Pb3Pt7Se12 [Cm] by HSE06 with spin-orbit coupling -> overall uniaxial spin fraction at the conduction band minimum in HSE06 53 %, valence-band-edge valley splitting calculated with HSE06 0.000 meV, difference between the minimum direct gap and the fundamental gap (HSE06+SOC) 0.09 eV
Al2PbO4 [Ama2] by HSE06 with spin-orbit coupling -> overall uniaxial spin fraction at the conduction band minimum in HSE06 61 %, difference between the minimum direct gap and the fundamental gap (HSE06+SOC) 0.00 eV, valence-band-edge valley splitting calculated with HSE06 0.000 meV